compound  symmetry  case  theory  mean atomic volume [Å³ per atom]
W2MoSe6  P-6m2  at 1 GPa  rev-vdW-DF2  20.7